DFT results

monoclinic hafnia in P2₁/c, monoclinic, tantalum–barium defect pair (TaHf–BaHf), charge -2, spin 1/2, about C1 symmetry, nucleus: Ta with 7 O at 1.94 to 2.35 Å, part of the defect and with the most spin / r2SCAN on HSE06 geometries / integrated spin magnetization in the atom's Voronoi volume 0.630 electrons